Computed values

Task: estimate the r2SCAN+rVV10 result for Ba2O6VW (space group Fm-3m).
Answer: total magnetic moment per atom 0.00 μB/atom

Task: estimate the DFT-r2SCAN result for CsCa(CO3)F (space group P-62m).
Answer: total magnetic moment per atom 0.00 μB/atom